First-principles data

According to r²SCAN, Ba1 Fe1 P2 Rh1 in I4̄m2, #119 (uniaxial strain ∥ [001]: -0.5%) has a lowest optical phonon at the zone centre (negative if imaginary) of 87.47 cm⁻¹.

At the GGA-PBEsol level, Cd3 Hg1 Te4 in R3m, #160 (uniaxial strain ∥ [11̄00]: +0.75%) shows a volume of 34.3 Å³/atom.

According to GGA-PBEsol, Mn1 V2 in I4/mmm, #139 (remark: without LO-TO splitting) has a top optical phonon of 359 cm-1.

At the HSE level, NaZr2BiTe2 in R-3m shows an energy of formation of -0.82 eV/atom.

At the RPA@r2SCAN level, VSi2 in Fm-3m shows an energy relative to the P6422 structure of 746.8 meV/atom.

At the GGA-PBEsol level, Cs1 I5 S1 Ta1 Tl1 in Imm2, #44 shows an energy of formation of -0.94 eV/atom.

At the GGA-PBEsol level, Ag2 Ge1 Hg1 Se2 Te2 in Fmm2, #42 shows a shear modulus (Hill average) of 13.73 GPa, a Young's modulus (Hill average) of 37.75 GPa, a Poisson's ratio (Hill average) of 0.375, a longitudinal speed of sound in a polycrystal of 3.233 km/s, a transverse speed of sound in a polycrystal of 1.446 km/s and an elastic Debye temperature of 158.9 K.

At the MACE-MPA-0 (machine-learned potential) level, Ag1 Cu1 Si2 Sr1 in F222, #22 shows a volume of 19.3 Å³/atom.